| crystal | symmetry | case | theory | oxygen-17 hyperfine interaction tensor eigenvalue closest to zero [MHz] | ¹⁷O HFC principal value A_ii (second largest in magnitude) [MHz] | ¹⁷O HFC principal value A_ii (greatest in magnitude) [MHz] | core-polarization contribution to the ¹⁷O isotropic hyperfine coupling constant [MHz] |
|---|---|---|---|---|---|---|---|
| α-Al2O3 | R-3c | Be on Al's site, charge +2, spin 3/2, about C3 symmetry, nucleus: O with 1 Be at 1.58 Å and 3 Al at 1.88 to 2.05 Å, 2.76 Å from the atom with the most spin, mean of 3 alike | HSE06 | 0.02 | 0.85 | -5.32 | 1.76 |